A sheet of PtPdSe2S2 (+1.5% uniaxial strain along a shortest lattice vector) was studied in MACE-MPA-0 (machine-learned potential), where its energy relative to the unstrained cell equals 2.287 meV/atom and its uniaxial stress, positive in tension equals 0.895 N/m. Within PET-OMat-S (machine-learned potential), ε-Ag3Sn in Pmmn, #59 (+0.75% uniaxial strain along [100]) is found to have an energy relative to the unstrained cell of 0.175 meV/atom and a uniaxial stress, positive in tension of 0.364 GPa.